Simulation summary

| Formula | Case | Method | Remark | Result |
|---|---|---|---|---|
| amorphous In-Ga oxide (In:Ga = 1:1) | Ga atom (bonded to 4 O at 1.81 to 1.88 Å) (the higher in coupling of 2 such), defect-free, quenched sample 7 | r²SCAN with semicore states | such values missed their lab check; a learned potential made the glass | ⁷¹Ga QCC (C_Q) 20.4 MHz |
| GaSb (F-43m) with Ca on 3.12% of the Ga sites (5.5×10²⁰ cm⁻³) | periodic array of neutral dopants, at the undoped r2SCAN+rVV10 lattice, site symmetry 3m, no spin-orbit coupling | TASK on r²SCAN geometries | the same calculation in HSE06 missed its lab check; another form is close in energy, and other methods may prefer it | calculated shift in band-gap energy when the undoped host is given as many holes, balanced by a uniform negative background charge 0.001 eV; blue shift of the absorption edge of the undoped host at the same hole concentration in jellium 0.505 eV; m*_h,opt of the undoped host at matched carrier density with jellium compensation 0.307 mₑ; bare plasma energy of the undoped host with the same number of holes in jellium 1.57 eV |
| clean m-ZrO2(-111) | Br atom (bonded to 2 Zr of the surface) of reacted SiBr4 (split into Br3Si (on O and Zr) and Br (on Zr)), coverage 0.75 per nm² | r²SCAN on r²SCAN+rVV10 geometries | other products may be lower | Bader charge on Br in the ground state -0.69 e; Bader charge on Br in the core-hole state, including the charge of the hole 0.04 e; ΔN_Bader of the adsorbate (core-hole state minus ground state, overestimates charge transfer) 0.24 |
| pristine Ta-terminated θ-TaN (0001) surface | ordered monolayer of the thiol C10H5F17S (R-SH → RS* + ½ H2, R = 1H,1H,2H,2H-perfluorodecyl), 3.36 molecules per nm², 1 per cell | optB88-vdW on rev-vdW-DF2 geometries | not checked against measurements; noisy by about 0.05 eV | work function of the bare surface 5.26 eV |